Simulation summary

optB86b-vdW predicts that a (11-20)-oriented Sn2GeSeTe2 surface in P3m1 (8.5 Å thick) (remark: doubtful: it includes the strain energy of another functional's geometry) has a surface energy σ of 0.43 J/m².

r²SCAN+rVV10 gives a (11-20)-oriented Ga2NAs surface in P3m1 (3.6 Å thick) (remark: doubtful: it includes the strain energy of another functional's geometry) a surface energy σ of 0.27 J/m².

PBE gives a (010)-oriented Sc4AlInN6 surface in C2/m (9.4 Å thick) (remark: doubtful: it includes the strain energy of another functional's geometry) a surface energy σ of 2.45 J/m².

PBEsol predicts that a (010)-oriented Fe2GeS2Se surface in Pc (11.2 Å thick) (remark: doubtful) has a surface energy σ of 1.40 J/m².